Simulation summary

| crystal | space group | method | result |
|---|---|---|---|
| rhombohedral Cr2GaInO6 | R3 | r²SCAN+U | Ps 84.3 μC/cm2; switching energy barrier ΔE (upper limit) 102 meV/atom; polar well depth ΔE per atom (upper bound) 102 meV/atom; upper bound on the ideal switching field 28.7 MV/cm; energy difference ΔE (non-polar reference minus polar structure) 102 meV/atom |
| monoclinic C6H3KN2O4 | Cc | r²SCAN+rVV10 | Ps 0.6 μC/cm2; switching energy barrier ΔE (upper limit) 0.0 meV/atom; polar well depth ΔE per atom (upper bound) 0.0 meV/atom; energy difference ΔE (non-polar reference minus polar structure) 0.0 meV/atom |
| rhombohedral Cr2AlGaO6 | R3 | r²SCAN+U | Ps 99.0 μC/cm2; switching energy barrier ΔE (upper limit) 163 meV/atom; upper bound on the ideal switching field 43.2 MV/cm; energy difference ΔE (non-polar reference minus polar structure) 163 meV/atom |
| orthorhombic ZnMgS2 | Pna2_1 | r2SCAN meta-GGA | Ps 59.0 μC/cm2; switching energy barrier ΔE (upper limit) 111 meV/atom; polar well depth ΔE per atom (upper bound) 111 meV/atom; upper bound on the ideal switching field 28.0 MV/cm; energy difference ΔE (non-polar reference minus polar structure) 111 meV/atom |
| orthorhombic LiGe2N3 | Cmc2_1 | r2SCAN meta-GGA | Ps 129 μC/cm2; switching energy barrier ΔE (upper limit) 247 meV/atom; polar well depth ΔE per atom (upper bound) 247 meV/atom; upper bound on the ideal switching field 50.7 MV/cm; energy difference ΔE (non-polar reference minus polar structure) 247 meV/atom |
| rhombohedral TiNiBi2O6 | R3 | r²SCAN+U | Ps 100 μC/cm2; switching energy barrier ΔE (upper limit) 48.3 meV/atom; polar well depth ΔE per atom (upper bound) 29.6 meV/atom; upper bound on the ideal switching field 20.4 MV/cm; energy difference ΔE (non-polar reference minus polar structure) 29.6 meV/atom |
| orthorhombic ZrZnSr2Se5 | Cmc2_1 | r²SCAN+rVV10 | Ps 24.7 μC/cm2; switching energy barrier ΔE (upper limit) 67.4 meV/atom; polar well depth ΔE per atom (upper bound) 67.4 meV/atom; upper bound on the ideal switching field 39.0 MV/cm; energy difference ΔE (non-polar reference minus polar structure) 67.4 meV/atom |
| LiNbO3-type nickel titanate | - | r²SCAN+U | Ps 103 μC/cm2; switching energy barrier ΔE (upper limit) 272 meV/atom; upper bound on the ideal switching field 70.6 MV/cm; energy difference ΔE (non-polar reference minus polar structure) 272 meV/atom |